Calculated properties

We ran LDA on the (100) TiZr3N4 surface (I4/mmm, #139) (film thickness 4.5 Å) (remark: doubtful) and found that its density of states within about 0.2 eV of the Fermi level is 0.502 states/eV per atom.